DFT results

individual Ge adatom on the (2×1) reconstruction of Si(100) with all dimer atoms singly H-terminated by GGA-PBEsol (remark: not checked against measurements) => adatom adsorption energy, E_ads = E(slab+atom) − E(slab) − E(atom) -2.709 eV
near-interface interstitial H atom in the SiO2-on-GaN(1-100) stack, 2.1 Å into the amorphous SiO2 from interface 1, bonded to 1 O at charge +1, bonded to 1 Ga at charge -1 by HSE (remark: one site in one model; one charge is only metastable; the H stays a proton, with its electrons on the stack's own atoms; this method missed its lab check; includes rebonding) => vertical charge transition level above the GaN VBM (charge 0 → +1) 2.04 eV, E_rel (q: 0 → +1, after the vertical transition) 1.50 eV, ΔQ (+1/0) 10.9 amu^½ Å
a-SiO2 (4.1 Si-CH3/nm²), surface Si atom (bonded to 2 O and C, and to O of the adsorbate; 0.1 Å below the adsorbate-free surface's top heavy atom) beside intact adsorbed OH, coverage 0.69 per nm² by r2SCAN+rVV10 (remark: one small patch, and a learned potential made the glass; at best metastable, as a reacted form is lower; a bond of the surface opens) => Si–O bond length 1.64 Å, Si–C bond length 1.84 Å, bond length between surface Si and adsorbate O 1.63 Å
amorphous Al2O3 surface with F at an areal density of 7.2 atoms/nm², surface Al atom (bonded to F and 4 O, and to As of the adsorbate; 1.8 Å below the adsorbate-free surface's top heavy atom) beside intact adsorbed AsH3, coverage 0.90 per nm² by HSE06 ΔSCF on r2SCAN+rVV10 geometries (remark: its lab check passed, but had no case like this; one small patch, and a learned potential made the glass; the surface is metastable, as it has a lower form) => binding energy offset of the aluminum 2p3/2 photoemission peak from the substrate's own peak 0.52 eV
Ru(0001), with a full layer of H in fcc hollows, surface Ru atom (bonded to 2 H and 9 Ru, and to S of the adsorbate; 0.1 Å above the adsorbate-free surface's top heavy atom; one of 2 alike) beside intact adsorbed SO2, coverage 0.99 per nm² by r2SCAN+rVV10 (remark: a bond of the surface opens) => Ru–H bond length 1.83 Å, min. Ru-Ru bond distance 2.65 Å, longest Ru–Ru bond 2.75 Å, bond length between surface Ru and adsorbate S 2.29 Å
hydroxylated monoclinic HfO2(-111), with 2.3 terminal OH and 2.3 bridging OH per nm², band of the bend of CH bonded to two C and Hf (the 5th highest in wavenumber of 6 such; 4 modes per cell) at the reacting site after the step O-H* + HfCp2Cl2 → O-Hf(C5H5)2Cl* + HCl, 1.3 nm² cell by rev-vdW-DF2 (remark: not checked against measurements; the product may have lower forms) => integrated IR absorption intensity per cell, polarised along the surface normal 2.3 km/mol
Sn_6/β-Si3N4(10-10), NH2 density 4.5 nm⁻², NH density 4.5 nm⁻², lowest heaped or upright form by r2SCAN+rVV10 => shortest Sn-Sn distance in the cluster 2.87 Å, shortest adsorbate–N(surface) distance 2.33 Å, cluster net charge from Bader analysis -0.04 e, net spin magnetization of the cluster by Hirshfeld partitioning 0.0 μB, metal–support adhesion energy of the whole cluster, with the free cluster held in its adsorbed shape (positive if bound) 1.44 eV
wurtzite InN in P63mc, Ta on In's site, charge +2 by r²SCAN => off-centre shift of tantalum relative to the lattice site 0.00 Å
CHC(ads) on (Al,Ir)-terminated IrAl(110) with preadsorbed Al (15.6 nm⁻²), 1.02 nm² cell by r2SCAN+rVV10//rev-vdW-DF2 (remark: the same calculation in rev-vdW-DF2 missed its lab check on clean surfaces) => ΔE_f [CH4(g)/H2(g) reference] 3.59 eV, coverage-induced change in adsorption energy from the clean surface (positive if weaker) 0.57 eV
vapor-phase oxidative addition (OA) step Rh(CH2CHCH2)(CO) + SiHCl3 → RhH(CH2CHCH2)(SiCl3)(CO) by PW6B95-D3(BJ)//ωB97X-D3(BJ) (remark: the same calculation in ωB97M-V missed its lab check on transition metals' reaction enthalpies; the bond is only partly broken in the product) => enthalpy change of the reaction at 298 K -147.5 kJ/mol
the gas-phase protolysis NbF5 + PH3 → Nb(PH2)F4 + HF by transition-state theory with Eckart tunneling on r2SCAN-D4//ωB97X-D3(BJ) (remark: the same calculation in ωB97M-V missed its lab check on rates) => log10 of the high-pressure-limit rate constant (cm³ molecule⁻¹ s⁻¹) at 100 °C -28.8, log10 of the high-pressure-limit rate constant (cm³ molecule⁻¹ s⁻¹) at 200 °C -25.5, log10 of the high-pressure-limit rate constant (cm³ molecule⁻¹ s⁻¹) at 300 °C -23.3, log10 of the high-pressure-limit rate constant (cm³ molecule⁻¹ s⁻¹) at 400 °C -21.7
amorphous indium-zinc oxide (1:2 In:Zn), O atom (bonded to 1 In and 3 Zn; 2.94 Å from the defect) at an O vacancy with one H 2.9 Å away (charge -1; as H on metal; the missing O was bonded to 1 In and 3 Zn; the metals nearest to the vacant site are Zn at 1.5 Å, Zn at 1.6 Å, Zn at 1.9 Å, In at 2.7 Å and In at 2.9 Å) by r²SCAN (remark: such values missed their lab check; a learned potential made the glass; metals trap two of the electrons, and in HSE06 such forms are almost never as stable as charge +1) => ¹⁷O quadrupolar coupling constant C_Q -1.07 MHz, EFG asymmetry parameter η 0.80
o-ZrO2 (Pca2₁, polar) with 1.56% of O sites vacant and uncompensated, clamped to the polar phase's (111) plane at 0% biaxial strain, in its own lowest orientation, Zr32O63 cell by r²SCAN (remark: not checked against measurements) => film energy relative to the polar orthorhombic phase (Pca2_1) film 0.0 meV per formula unit
amorphous Ga-Zn oxide (Ga:Zn = 1:2), O atom (bonded to 1 Ga and 2 Zn; 4.00 Å from the defect) at interstitial H (charge -1; as H on metal; nearest metals Zn at 1.6 Å, Zn at 1.7 Å, Zn at 2.0 Å, Zn at 2.7 Å and Zn at 3.4 Å) by r²SCAN (remark: not checked against measurements; a learned potential made the glass; usually not the lowest form at this charge; without the cell's charged background, about 0.2 eV higher per unit of positive charge; with the core hole its sign may differ) => initial-state chemical shift of the O 1s binding energy from its mean in the defect-free film -0.62 eV, O 1s BE shift (initial state only, same atom, defective minus pristine) -0.06 eV
O dangling bond (back-bonded to two Hf atoms) with added H near the amorphous HfO2/monolayer WS2 interface, 1.4 Å into the amorphous HfO2 from interface 2 by HISS (remark: one site in one model; a lower structure may be missing; not checked against measurements) => ΔE of passivation with a H2 molecular reference at E_F = E_midgap(1L WS2), negative = exothermic -2.13 eV
amorphous 1:1:2 indium-gallium-zinc oxide, In atom (neighbours O at 2.09, 2.09, 2.28 and 2.34 Å; nearest metal Zn at 3.00 Å; 1.6 Å from the defect) with the most spin in its sphere at an O vacancy with one H 4.7 Å away (charge 0; as H on metal; the missing O was bonded to 1 In and 2 Zn; the metals nearest to the vacant site are In at 1.6 Å, Zn at 2.2 Å, Zn at 2.4 Å, Zn at 3.1 Å and Ga at 3.4 Å) by HSE06 on r2SCAN geometries (remark: not checked against measurements; a learned potential made the glass; it may ionize in a larger cell; this method's Ga and In couplings were 30 to 70% too small in two measured radicals; the isotropic part lacks core polarization; this form is never the stable one in HSE06) => isotropic ¹¹⁵In HFCC 3608 MHz, weakest principal hyperfine coupling to the indium-115 nucleus 3527 MHz, principal ¹¹⁵In hyperfine coupling constant of intermediate magnitude 3533 MHz, principal ¹¹⁵In hyperfine coupling constant of greatest magnitude 3765 MHz
H-terminated Ge(100)-(2×1) with one H per dimer atom, reaction Ge-H* + Si2Cl6 → Ge-Si(SiCl3)Cl2* + HCl (ligand exchange on a hydrogen-ended surface; SiCl3 = trichlorosilyl), 1.28 nm² cell by r2SCAN+rVV10 => d(H–Cl) at the TS (bond formed) 1.88 Å, d(Si–Ge) at the TS (bond formed) 2.80 Å, transition-state interatomic distance of the Ge–H bond broken in the reaction 1.83 Å, transition-state interatomic distance of the Si–Cl bond broken in the reaction 2.94 Å, lower bound on the imaginary vibrational wavenumber of the transition state 511 1/cm
F on O's site in amorphous In-Ga-Zn oxide (In:Ga:Zn = 1:3:6) by HSE (remark: a learned potential made the glass; not checked against measurements; some of its traps are shallow in r2SCAN, and may ionise in a larger cell) => standard deviation of the (+1/-1) charge transition level over sites 0.21 eV
cuprite red copper oxide, Cl substitutional on O complexed with a Zn substitutional on Cu (Cl(O)–Zn(Cu)), charge 0 by r²SCAN => Cu Bader charge (mean of 2 atoms, 3.7 Å from defect centre) 0.54 e, atoms-in-molecules (AIM) charge of one copper atom 3.9 Å from the defect's center 0.57 e, Cu Bader charge (mean of 2 atoms, 4.0 Å from defect centre) 0.59 e, atoms-in-molecules (AIM) charge of one oxygen atom 4.1 Å from the defect's center -1.10 e, O Bader charge (mean of 2 atoms, 4.2 Å from defect centre) -1.09 e, atoms-in-molecules (AIM) charge of one copper atom 4.3 Å from the defect's center 0.54 e
gallium interstitial near the heterointerface of an amorphous HfO2 film on amorphous In3GaZn2O8, 0.1 Å into the amorphous HfO2 from interface 2, bonded to 5 O at charge +3, Fermi level at the VBM of amorphous In3GaZn2O8, against α-Ga by r²SCAN (remark: one site in one model; includes a wider rearrangement of the stack; not converged with the cell's size; not checked against measurements) => formation energy (q = +3) -5.78 eV
hydroxylated monoclinic ZrO2(-111), with 4.5 bridging OH per nm², surface O atom (bonded to H and 2 Zr, and to Hf of the adsorbate; 0.2 Å below the adsorbate-free surface's top heavy atom) beside the adsorbed product of the step O-H* + O-HfCl3* → (O)2HfCl2* + HCl (earlier: HfCl4 binds at O-H and loses Cl as HCl), coverage 0.75 per nm² by r2SCAN+rVV10 (remark: the product may have lower forms) => O–H bond length 0.97 Å, shortest O–Zr bond length 2.19 Å, O-Zr bond length (max) 2.57 Å, bond length between surface O and adsorbate Hf 2.31 Å
diamond (carbon), substitutional Mg (Mg(C)), neutral, 2 unpaired electrons by r2SCAN + T-matrix and Boltzmann transport (remark: this method missed its lab check; leaves out scattering by the defect's spin or reorientation; rough, as it's largely extrapolated to long waves; rough, as its spin state depends on the k-points; rough, as a distortion around the defect is nearly unstable; sensitive to a small gap between the defect's levels) => phonon thermal conductivity at 300 K and a defect density of 1 × 10²¹ cm⁻³ 53.0 W/(m K)
bare rutile GeO2(110), ordered monolayer of the amine C6H7N (R-NH2 → RNH2*, R = phenyl) by BEEF-vdW on rev-vdW-DF2 geometries (remark: this kind of calculation missed its lab check; sensitive to the slab's thickness; at one density or more, not every molecule is bonded to the surface) => most stable coverage by energy per molecule (among 2.8, 3.74 and 4.2) 2.80 molecules/nm²
O vacancy near the interface of HfO2/SiO2 on Si(110), 0.1 Å into the amorphous HfO2 from interface 2, the first interface of SiO2 with HfO2, total charge +1, reaction: H in the O vacancy → the vacancy + H on a nearby anion by r²SCAN (remark: one path at one site in one model; an end point may not be fully relaxed; the path dips below its end; only H's modes are counted; not checked against measurements) => ZPE(TS) − ZPE(initial state), H isotope -0.084 eV, zero-point vibrational energy (ZPVE) correction to the forward barrier height, deuterium case -0.060 eV, ΔZPE of the reverse barrier with hydrogen -0.155 eV, zero-point energy correction to the reverse barrier for deuterium -0.109 eV, zero-point energy contribution to ΔE of reaction, with hydrogen 0.070 eV, zero-point energy contribution to ΔE of reaction, with deuterium 0.050 eV